Calculated properties

DFT-r2SCAN run on InGaZnO4 in the amorphous state, O atom (bonded to 2 Ga and 1 Zn; 3.74 Å from the defect) at interstitial H (charge +1; as a hydroxyl; nearest metals Zn at 2.3 Å, Ga at 2.4 Å, Zn at 2.8 Å, In at 3.0 Å and Ga at 3.1 Å) (remark: not checked against measurements; a learned potential made the glass; the structure isn't a minimum in HSE06; includes a lasting rearrangement of the glass; without the cell's charged background, about 0.2 eV higher per unit of positive charge; with the core hole its sign may differ) finished: O 1s binding energy shift without final-state effects, relative to the O average in the defect-free film = 0.50 eV, defect-induced initial-state shift in the O 1s binding energy of the same atom = 0.04 eV